Simulation summary

Formula, Symmetry, Theory, Result, experiment
HfP2S6, Fdd2, r2SCAN+rVV10, Bader partial charge averaged over Hf sites 2.25 e; Bader partial charge averaged over P sites 1.32 e; Bader partial charge averaged over S sites -0.82 e, -
rutile NiF2, P42/mnm, r2SCAN+U shifted to the HSE06 gap, static index of refraction (electronic only) 1.55; ε∞ 2.41; optical constant n at 589 nm 1.57; optical birefringence (λ → ∞) 0.026; birefringence at 589 nm 0.026; Abbe's number 66, refractive index 1.56
SrIr2Si2, P4/nmm, r²SCAN, worst-axis resistivity scaling figure of merit ρ0 × λ 58.9 ×10⁻¹⁶ Ω m², -
HfPt8, I4/mmm, r²SCAN, mean atomic volume 15.6 Å3/atom, -
Ca3Al2Se6O18, No. 167, r²SCAN, electron effective mass in the ab plane 1.4 mₑ; electron effective mass me* along the c direction 3.0 mₑ, -
VGdO3, No. 2, r2SCAN+U, single-crystal elastic constant C11 261 GPa; single-crystal elastic constant C12 153 GPa; single-crystal elastic constant C13 106 GPa; single-crystal elastic constant C22 246 GPa; single-crystal elastic constant C23 107 GPa; single-crystal elastic constant C33 224 GPa, -
Au3AgZr4, No. 99, r²SCAN, worst-axis resistivity scaling figure of merit ρ0 × λ 19.0 ×10⁻¹⁶ Ω m², -
VGe2, Fddd, r²SCAN, logarithmic volume derivative of the magnetic moment 5.67; bulk modulus of elasticity 129 GPa, -
Gd2ThP3, Immm, r²SCAN, absolute value of the nuclear quadrupole coupling constant of thorium 175 MHz; highest nuclear quadrupole resonance frequency of thorium 50.2 MHz, -
In3Au8Ca, No. 160, r²SCAN, ΔHf -0.25 eV atom⁻¹, -
GaMnTiC, No. 164, r²SCAN, electron occupation of the 3d subshell per titanium atom 2.8; occupied Ti 3d band centre relative to EF -2.47 eV; electron occupation of the 3d subshell per manganese atom 5.6; occupied Mn 3d band centre relative to EF -2.99 eV; electron occupation of the 4s subshell per gallium atom 1.2; occupied Ga 4s band centre relative to EF -6.31 eV, -
CoLa2F8, No. 12, r2SCAN+U, shortest Co–F distance 1.95 Å; shortest La–F distance 2.26 Å, -